formula, space group, functional, atomic volume [Å^3/atom]
La6P2Se3S, C2/m, r2SCAN+rVV10, 27.5